DFT results

- SrCa3IrO6 [C2], (010) surface, ending in Ca2O2 over Ca, from the bulk band edges: r2SCAN meta-GGA CBM depth below vacuum 3.03 eV
- monoclinic Mg2Te3O8(201) surface [C2/c, monoclinic], Te (out of MgTe) termination above O, O, O, O, Mg (out of MgTe), Te, MgTe, O, O, O, O, O, O, O, O, MgTe and Te, from the bulk band edges: HSE06 hybrid DFT CBM depth below vacuum 2.12 eV
- Sr6Mg7H26 [C2/m], (51-2) surface, ending in half a plane of H over H, H, half a plane of H and 2 H, from the bulk band edges: r2SCAN meta-GGA CBM depth below vacuum 1.82 eV
- MgZn3F8 [Cm], (100) surface, ending in F over Zn and F, from the bulk band edges: r2SCAN meta-GGA CBM depth below vacuum 3.58 eV